GGA-PBEsol run on AuCu3-type ThSn3, biaxially strained by -3% in the (001) plane (remark: doubtful) finished: average DOS within approximately ±0.2 eV of the Fermi level = 0.670 states/eV per atom, Fermi velocity averaged over the Fermi surface = 5.996 10⁵ m/s, strain energy Es = 11.80 meV/atom
GGA-PBE run on InSe (indium monoselenide), two-dimensional crystal finished: softest optical mode frequency at q = 0 (negative if unstable) = 36.04 cm^-1
GGA-PBEsol run on Li2YInO4 (I-4m2, #119) (remark: without LO-TO splitting) finished: maximum zone-center phonon frequency (no LO-TO splitting) = 517 cm^-1
GGA-PBEsol run on ordered Al0.625Ga0.375 (C2/m, #12) finished: crystallographic density Dx = 4.257 g/cm³, mean NN distance = 2.793 Å, b = 5.652 Å, unit-cell parameter c = 5.586 Å, cell angle beta (conventional cell) = 122.3 deg, mean bond length between the Al site and its 12 nearest neighbours = 2.876 Å